Crystal & Symmetry & Case & Theory & E_vac − E_CBM [eV] \\
\hline
CuGaTeSe & #24 & (101) face, terminated by Cu over Se, from the bulk band edges & r2SCAN+rVV10 & 4.36 \\